HSE06 predicts that a substitutional Ca impurity at the Hf site adjacent to an O vacancy in monoclinic hafnium dioxide in P21/c (3-fold Hf-coordinated O site, mean distance 2.08 Å, total magnetic moment 1 μB for q = -1 and 0 μB for q = -2, metastable configuration for q = -2) (remark: the host also self-traps holes; such energies were too low in their lab check) has a vertical luminescence energy for valence-band hole capture, initial defect charge -2 of 4.04 eV. PBEsol on HSE06 geometries gives a substitutional Y impurity at the Zr site in hafnium zirconate in Pc (polar orthorhombic phase, Hf and Zr in alternate (001) planes, charge 0, spin 1/2, about C1 symmetry, nucleus: Hf with 7 O at 2.03 to 2.28 Å, 4.53 Å from the atom with the most spin) (remark: a lower, rearranged state exists; the isotropic part lacks core polarization) an A_iso(¹⁷⁷Hf) of 0.09 MHz and a ¹⁷⁷Hf anisotropic hyperfine parameter b (A∥ = a + 2b) of 1.87 MHz. rev-vdW-DF2 predicts that an ordered monolayer of the alkyne C20H38 (R-C≡CH → RCC* + ½ H2, R = octadecyl) on unmodified cobalt (0001) (3.81 × 10¹⁴ molecules/cm², 1 per cell) (remark: not checked against measurements; uncertain by about 0.2 μB) has an adsorption-induced change in the spin magnetic moment of the ferromagnetic slab of -1.8 μB per molecule. r2SCAN+rVV10 predicts that the band of the antisymmetric N-H stretch of weakly hydrogen-bonded NH2 bonded to Si (one mode per cell) at the reacting site after the step N-H* + N-HfCl3* → (N)2HfCl2* + HCl (earlier: HfCl4 binds at N-H and loses Cl as HCl) on β-Si3N4(0001) with surface densities of 6.0 nm⁻² for NH2 and 6.0 nm⁻² for NH (lateral cell size 1.5 nm²) (remark: such values missed their lab check in r2SCAN+rVV10; the product may have lower forms) has a harmonic vibrational frequency of 3639 cm⁻¹ and a ν̃_harm with H replaced by ²H of 2681 cm⁻¹. r2SCAN with a full core hole gives an O atom (neighbours Ga at 1.93 Å (which has 4 O), Ga at 1.96 Å (4 O), Ga at 2.00 Å (5 O); 1.98 Å from the defect) at an O vacancy (charge +2; the missing O was bonded to 3 Ga; nearest metals Ga at 1.8 Å, Ga at 2.0 Å, Ga at 2.3 Å, Ga at 2.5 Å and Ga at 3.2 Å) in a-In-Ga-O (cation ratio In:Ga = 1:5) (remark: such values missed their lab check; a learned potential made the glass; includes a lasting rearrangement of the glass) a shift in the O K-edge absorption threshold with respect to the same atom without the defect of -0.24 eV and a change in oxygen K-edge X-ray absorption centroid energy from that of the same atom without the defect of -0.76 eV. HSE06 predicts that a substitutional C impurity at the O site adjacent to a substitutional Ge impurity at the In site in bixbyite indium sesquioxide (most stable geometry for each charge state) (remark: not checked against measurements) has a hydrostatic strain-induced shift in formation energy for charge state q = +3 at ΔV/V = -1.5%, with EF at the valence band maximum of 158 meV, a hydrostatic strain-induced shift in formation energy for charge state q = +3 at ΔV/V = +1.5%, with EF at the valence band maximum of -171 meV, a strain-induced change in formation energy of the defect in charge state +3 with the Fermi level at the valence band maximum, most favourable orientation, (001) biaxial strain of -2% of 200 meV, a strain-induced change in formation energy of the defect in charge state +3 with the Fermi level at the valence band maximum, most favourable orientation, (001) biaxial strain of +2% of -234 meV, a change in defect formation energy at -1% strain under uniaxial stress along [110] for charge state +3, most favorable orientation, Fermi level at the VBM of -73 meV and a change in defect formation energy at +1% strain under uniaxial stress along [110] for charge state +3, most favorable orientation, Fermi level at the VBM of -126 meV. rev-vdW-DF2 gives Ti(CH3)Cl3* + H* → TiCl3* + CH4* on Al-terminated Al3Ti(110) (remark: the barrier may be far too high, as the path may not begin at the reactant's lowest pose) a Ti-C separation at the saddle point for the dissociating bond of 2.29 angstrom, a transition-state C–H distance for the bond being formed of 1.54 angstrom, a magnitude of the TS imaginary frequency with the slab atoms held fixed of 866 cm⁻¹, a net adsorbate charge at the transition state from Bader analysis of -1.63 e and a ΔE_ZPE‡ for the forward reaction of -0.01 eV. optB88-vdW//rev-vdW-DF2 predicts that SiH3N(CH3)2* dissociating to SiH2N(CH3)2* + H* on Ni/Si-terminated NiSi(111) at 1.9 acac/nm² (1.54 nm² cell, acac: acetylacetonate) (remark: the same calculation in rev-vdW-DF2 missed its lab check on clean surfaces' barriers; the saddle has no imaginary mode on a rigid slab) has a TS energy vs. gas-phase reactant of -0.27 eV.